sapphire (Al2O3), silicon-on-aluminum substitution paired with an yttrium-on-aluminum substitution (Si_{Al}–Y_{Al}), charge 0, spin 1/2, about C3 symmetry, nucleus: Y with 6 O at 2.14 to 2.17 Å, part of the defect, 2.78 Å from the atom with the most spin / HSE06 (remark: this charge is never the stable one) / integrated spin magnetization in the atom's Voronoi volume 0.059 electrons / net s-electron spin within the atom's projector augmented-wave sphere 0.001 electrons / site-projected net spin of p character (PAW sphere) 0.006 electrons / d contribution to the site's PAW-sphere spin magnetisation 0.057 electrons / f-electron spin density integrated over the atomic PAW sphere 0.010 electrons